Calculations on Cu2MgO3 (#59) ([001], [010] shear strain component = +2.25%) with PBEsol+DMFT yield a largest lasting moment of a d shell in the paramagnet of 0.856 μB and a largest instantaneous moment of a d shell of 0.937 μB.
Calculations on Cd2SnPb3S6 (#164) with MACE-MPA-0 (machine-learned potential) yield a bulk modulus of 58 GPa.
Calculations on HfSrSe3 (#140) with MACE-MPA-0 (machine-learned potential) (remark: without LO-TO splitting) yield a highest zone-center phonon of 242 cm⁻¹.
Calculations on FeMnSe2 (#115) (+3% axial strain along [001] at fixed cross-section) with r²SCAN+D3(BJ) yield a magnetic moment of 1.03 μB per atom.
With PBEsol+DMFT, we obtain for PbRh2Cr (#139) (under biaxial strain of +2% in the (001) plane) a largest lasting moment of a d shell in the paramagnet of 3.878 μB and a largest instantaneous moment of a d shell of 4.045 μB.
With LDA, we obtain for NiPtTi2Ge2 (#160) a formation energy of -0.79 eV per atom.
Calculations on Rb2Hg3Pb2S8 (P-1) with PBEsol yield a hole mass (harmonic mean over directions) of 0.921 m_e, a shear modulus (Hill average) of 7.57 GPa, a Young's modulus (Hill average) of 19.99 GPa, a Poisson's ratio (Hill average) of 0.320 and a longitudinal speed of sound in a polycrystal of 2.252 km/s.
With AM05+U, we obtain for CaSr3O4 (#221) a hole mass (harmonic mean over directions) of 0.844 m_e.
Calculations on TaPd7 (Fm-3m) with PBEsol yield a formation energy of -0.27 eV per atom.
With PBEsol, we obtain for scheelite VScO4 (under biaxial strain of +1% in the (001) plane) an energy relative to the unstrained cell of 2.013 meV/atom and a mean in-plane stress, positive in tension of 3.245 GPa.
With OFR2, we obtain for Zr5Al2C2N (R-3m) a density of states within about 0.2 eV of the Fermi level of 0.338 states/eV per atom.
With PBEsol, we obtain for TiHfSi (#129) (remark: without LO-TO splitting) a highest zone-center phonon of 366 cm⁻¹.